Task: estimate the r2SCAN+rVV10 with HSE06 band edges result for lead replacing bismuth (PbBi) in Bi6O12W [R-3].
Answer: emission width at 300 K (electron capture at charge 0) 0.56 eV

Task: estimate the r2SCAN+rVV10 with HSE06 band edges result for bromine replacing sulfur (BrS) in BaS3 [P-42_1m] (site 4e at 0.18 0.68 0.48).
Answer: emission width at 300 K (electron capture at charge 0) 0.39 eV

Q: What does r2SCAN with HSE06 band edges give for magnesium replacing aluminum (MgAl) in Al4O15Sc2Sr6 [C2] (site 4c at 0.19 0.04 0.76) (remark: further charges may be stable)?
A: The emission width at 300 K (electron capture at charge 0) is 0.74 eV.

Task: estimate the r2SCAN with HSE06 band edges result for Ho substituting for Pb in beta-PbTeO$_3$.
Answer: emission width at 300 K (hole capture at charge 0) 0.70 eV

Task: estimate the r2SCAN with HSE06 band edges result for an yttrium vacancy (VY) in O3ScY [P6_3cm] (site 4b at 1/3 2/3 0.04).
Answer: emission width at 300 K (electron capture at charge -2) 0.68 eV

Task: estimate the DFT-HSE06 result for Fe on Zn's site in Zn8Se7S [F-43m] (site 16e at 0.62 0.62 0.62).
Answer: emission width at 300 K (electron capture at charge +1) 0.30 eV

Q: What does r2SCAN with HSE06 band edges give for magnesium replacing lithium (MgLi) in KLi4NbO5 [P-1] (site 2i at 0.16 -0.0 0.38)?
A: The emission width at 300 K (hole capture at charge 0) is 0.58 eV.

Q: What does r2SCAN with HSE06 band edges give for lithium replacing calcium (LiCa) in CaIn2O4 [Fd-3m] (remark: further charges may be stable)?
A: The emission width at 300 K (electron capture at charge 0) is 0.61 eV.